Simulation summary

Calculations on VRhSn in F$\bar{4}$3m, No. 216 with r2SCAN yield an E$_{form}$ of -0.34 eV per atom.